Within r²SCAN+U, CaCuGe<sub>2</sub>O<sub>6</sub> in C2/c is found to have a calculated density of 4.79 g/cm3 and a signed distance to the hull of all other phases (positive above) of 34 meV atom⁻¹.
Within r²SCAN+rVV10, RhNb<sub>2</sub>O<sub>7</sub> in P1 is found to have a magnetic moment of 0.00 Bohr magnetons per atom.
Cu<sub>6</sub>CoMo<sub>4</sub>O<sub>16</sub> in F-43m was studied in r²SCAN+U, where its calculated density equals 1.31 g/cm3 and its signed distance to the hull of all other phases (positive above) equals 169 meV atom⁻¹.
Cr<sub>3</sub>CoNiGeC in F-43m was studied in r2SCAN, where its calculated density equals 7.51 g/cm3, its signed distance to the hull of all other phases (positive above) equals 35 meV atom⁻¹, its E<sub>coh</sub> per atom equals 4.54 eV per atom and its total density of states (TDOS) at E<sub>F</sub> equals 0.45 per eV per atom.
FeScRuO<sub>5</sub> in Cc was studied in r²SCAN+U, where its magnetic moment equals 0.00 Bohr magnetons per atom.
Within r²SCAN+rVV10, Co<sub>2</sub>NiP in I-4 is found to have a formation energy per atom of -0.32 eV per atom.
Within r²SCAN+U+rVV10, Fe2Si4O11 in P-1 is found to have an average volume per atom of 13.7 Å³ per atom.
Within r²SCAN+rVV10, AlAsO4 in I-4 is found to have a modulus of elasticity in shear of 18 GPa and a modulus of elasticity of 44 GPa.
As measured, Ti2O3 (corundum, R-3c) has a formation enthalpy of -367 kcal/mol. Within r²SCAN+U, Ti<sub>2</sub>O<sub>3</sub> in C2/c is found to have a formation energy per atom of -3.15 eV per atom.
BaInAlSi in Pmc21 was studied in r2SCAN, where its computed band gap equals 0.00 eV.
InTi<sub>2</sub>S<sub>4</sub> in Fd-3m (double counting: fixed, bands: pbesol, kelvin: 600) was studied in PBEsol+DMFT at 600 K with a fixed double counting, paramagnetic, where its paramagnetic DMFT band gap equals 0.0 eV, its m*/m<sub>band</sub> (DMFT) equals 2.10, its γ per formula unit (DMFT) equals 39.5 mJ/(mol K²), its largest dynamically screened local magnetic moment along a single axis in the paramagnetic phase (DMFT) equals 0.88 Bohr magnetons and its largest unscreened (instantaneous) local moment along one axis within DMFT equals 1.67 Bohr magnetons.
When ZnMn2O4 (I41/amd) is measured, the density is 5.18 g/cm³ (hetaerolite, tetragonal, specific gravity of mineral). Within r²SCAN+U, ZnMn2O4 in I41/amd is found to have a calculated density of 5.24 g/cm3 and a signed distance to the hull of all other phases (positive above) of -14 meV atom⁻¹.
Within r²SCAN+rVV10, Lu<sub>2</sub>In<sub>3</sub>P<sub>5</sub> in Cmc2<sub>1</sub> is found to have a computed smallest direct gap of 1.70 eV.
MnFeAs in Cmc2<sub>1</sub> was studied in r2SCAN, where its calculated density equals 6.97 g/cm3, its signed distance to the hull of all other phases (positive above) equals 201 meV atom⁻¹, its E<sub>coh</sub> per atom equals 3.68 eV per atom and its total density of states (TDOS) at E<sub>F</sub> equals 0.60 per eV per atom.
TaCuSi in Pnma was studied in r2SCAN, where its average volume per atom equals 13.8 Å³ per atom.
Within r2SCAN, Li<sub>5</sub>(B<sub>2</sub>H<sub>7</sub>)<sub>2</sub>(BH<sub>4</sub>)<sub>3</sub> in Cmmm is found to have an average volume per atom of 9.0 Å³ per atom.
Within r2SCAN, TiMnCo<sub>4</sub>Ge<sub>2</sub> in I4<sub>1</sub>/amd is found to have a bulk modulus of 203 GPa.
AgBaZnO3 in P-1 was studied in the learned potential PET-MAD, at its own relaxed structure and not DFT's, where its volume V after geometry optimisation with a machine-learned force field equals 17.33 Å³ per atom, its formation energy from a machine learning potential at its own optimized geometries equals -1.540 eV per atom and its ΔE<sub>MLIP</sub> vs. competing phases (all phases MLIP-relaxed) equals 106 meV atom⁻¹.
Within r²SCAN+rVV10, Fe4SnSe3S2 in C2/c is found to have a magnetic moment of 0.00 Bohr magnetons per atom.
NaSr<sub>2</sub>AsI<sub>2</sub> in P-3m1 was studied in r2SCAN, where its formation energy per atom equals -1.63 eV per atom.
Within PBEsol, Cu<sub>9</sub>Co<sub>8</sub>Se<sub>16</sub> in I-42m is found to have a magnetic moment of 0.00 Bohr magnetons per atom.
Hf<sub>2</sub>SnO<sub>6</sub> in P4<sub>2</sub>/mnm was studied in r²SCAN+rVV10, where its average volume per atom equals 12.3 Å³ per atom.
Within r2SCAN, Gd<sub>2</sub>Cr<sub>3</sub>S<sub>12</sub> in P-1 is found to have a calculated density of 3.99 g/cm3, a signed distance to the hull of all other phases (positive above) of 135 meV atom⁻¹ and an E<sub>coh</sub> per atom of 4.20 eV per atom.
Y<sub>2</sub>Cr<sub>3</sub>Ge in C2 was studied in r2SCAN, where its formation energy per atom equals -0.13 eV per atom.